1. ScInS2 in R3m: HSE06 + SOC intrinsic electrical conductivity in the a direction divided by the relaxation time at 600 K 0.0011 ×10¹⁸ per Ω m s, intrinsic electrical conductivity in the a direction divided by the relaxation time at 900 K 0.037 ×10¹⁸ per Ω m s, c-axis electrical conductivity per relaxation time σ/τ of the undoped material at 600 K 0.0026 ×10¹⁸ per Ω m s, c-axis electrical conductivity per relaxation time σ/τ of the undoped material at 900 K 0.081 ×10¹⁸ per Ω m s
2. Mg2Nb2O7 in P-1, holes: r2SCAN + SOC maximum PF/τ at 300 K 8.9 ×10¹⁰ W/(m K² s), maximum PF/τ at 600 K 15 ×10¹⁰ W/(m K² s), maximum PF/τ at 900 K 15 ×10¹⁰ W/(m K² s)
3. CuGeF₆ in P-1, temp. 600 K: r²SCAN median mean free path of heat-carrying phonons 5.6 nm, median group speed of heat-conducting phonon modes 2.5 km s⁻¹, median relaxation time τ of the heat carriers 2.0 ps
4. CsNiCl3-type CsCdBr₃, holes: HSE06 + SOC Seebeck coefficient (1e+18 cm⁻³ doping, 300 K) 540 uV/K, Seebeck coefficient (1e+19 cm⁻³ doping, 300 K) 347 uV/K, Seebeck coefficient (1e+20 cm⁻³ doping, 300 K) 193 uV/K, Seebeck coefficient (1e+21 cm⁻³ doping, 300 K) 86 uV/K